HfZrMoSi₂ (Cmmm) by r²SCAN+SOC → density of electronic states g(E) within roughly 0.4 eV on either side of the Fermi level 0.343 states/eV per atom, mixing enthalpy with respect to P4/mbm Hf₂MoSi₂ and P4/mbm Zr₂MoSi₂ 0.842 meV per atom
CsLiCdSe₂ (I-4m2) by N12 → bulk modulus B 22 GPa
Li₂O (lithium oxide) (P4₂/mnm), (100)-oriented surface, d_slab = 10.7 Å by DFT-HSE06 → calculated lowest direct band-gap energy E_dir 3.295 eV
Hf3Zr2TaN6 (P3m1), neutral Ta-on-Hf antisite (site 3 of 3), 48-atom cell by r²SCAN+rVV10 → density of electronic states g(E) within roughly 0.4 eV on either side of the Fermi level 0.266 states/eV per atom
AgC2N3 (Pnma), Te substituting for Ag, 1 in 8 by DFT (LDA) → maximum local spin moment 0.415 μ_B
tetragonal red lead by WC → calculated maximum gap around the Fermi energy 1.176 eV, calculated energy separation between the highest filled and lowest empty states 1.176 eV [experimental value: band gap = 2.14 eV (red lead)]
NaAuI₃ (C2/m), (010)-oriented surface, d_slab = 8.1 Å by WC → electron affinity (EA) 5.38 eV
WFe₂Al (P4/mmm), (110)-oriented surface, d_slab = 16.1 Å by HSEsol → electron work function 4.96 eV
PdGeBi (C2/m) by r²SCAN+D3(BJ)+SOC → density of electronic states g(E) within roughly 0.2 eV on either side of the Fermi level 0.340 states/eV per atom
La₅P₄S (I4/mmm), (110)-oriented surface, d_slab = 11.9 Å by r²SCAN-L (remark: doubtful: it includes the strain energy of another functional's geometry) → surface energy 0.67 J/m^2
IrCo (R-3m), (10-11)-oriented surface, d_slab = 9.1 Å by DFT-HSE06 (remark: doubtful: the cells may differ in a second way, such as a distortion that only some of them made, so their differences needn't come from the stated change) → total magnetic moment per atom 1.04 Bohr magnetons per atom
KCN₆O₂ (P-1), substitutional P on the C site, on 1 of 4 sublattice sites by DFT-HSE06 → ΔE_sub 1.85 eV